[HSE06] brownmillerite Sr2In2O5 (Ima2): calculated widest band gap in the vicinity of the Fermi level = 2.319 eV, calculated E_LUMO − E_HOMO = 2.319 eV
[r²SCAN] tetragonal Hf2NiSi2 (P4/mbm, #127), neutral nickel vacancy (VNi), 30-site supercell, all Δμ = 0 relative to the elemental phases: defect formation energy = 2.85 eV
[HSE06] trigonal Pd2Au7 (P-31m, #162), silver dopant on a gold site (AgAu) (next to 6 Au and 6 Pd), on 1 of 21 sublattice sites: substitution energy E_sub = -0.05 eV
[PBEsol] tetragonal V2Sn (I4/mmm, #139): calculated Eg = 0.00 eV
[r²SCAN] monoclinic Y4CoAg(100) (C2/c, #15), 8.1 Å slab (remark: doubtful: the cells may differ in a second way, such as a distortion that only some of them made, so their differences needn't come from the stated change): WF = 3.15 eV
[HSE06] MgPt2Si2 (C2/m), (100) surface, 9.9 Å film: WF = 4.29 eV
[PBEsol] RbScTe2 (P63/mmc), (11-20) surface, 10.6 Å film: EA = 3.18 eV
[r²SCAN+D3(BJ)-ATM] In7GaSe5S3, germanium dopant on an indium site (GeIn) (site 1 of 7) in a sheet, on 1 of 14 sublattice sites: substitution energy E_sub = 1.88 eV
[MACE-MPA-0 (machine-learned potential)] tetragonal La3CoBi (I4/mcm, #140) (remark: doubtful; without LO-TO splitting): ω_max(Γ) = 125 cm-1
[HISS] CdO, (101)-oriented slab, thickness ≈ 10 Å, Hg substituted for the outermost Cd: calculated minimum direct energy gap = 2.979 eV
[MACE-MPA-0 (machine-learned potential)] cubic RhPd3 (Pm-3m, #221), neutral palladium vacancy (VPd), Rh-rich case, periodic cell with 32 atoms: defect formation energy = 1.39 eV
[HSE06] tetragonal Cd2OTe (I-42d, #122), neutral oxygen vacancy (VO), periodic cell with 32 atoms: near-Fermi-level density of states (DOS, window half-width ≈ 0.4 eV) = 0.011 states/eV per atom
[PBEsol] orthorhombic BeHgZn3Te5 (Imm2, #44): isotropic aggregate VS = 1.941 km/s, Debye temperature ΘD from the average sound velocity = 212.6 K
[HISS] lapieite (CuNiSbS3), (001) facet, 12.1 Å slab: calculated Eg = 2.20 eV
[r²SCAN] trigonal Mg3Y3RhAgCu (P3, #143): near-Fermi-level density of states (DOS, window half-width ≈ 0.4 eV) = 0.729 states/eV per atom
[r²SCAN] cubic Fe3Ge (Fm-3m, #225), silicon dopant on a germanium site (SiGe), on 1 of 8 sublattice sites (remark: doubtful): cell spin magnetic moment = 56.23 μ_B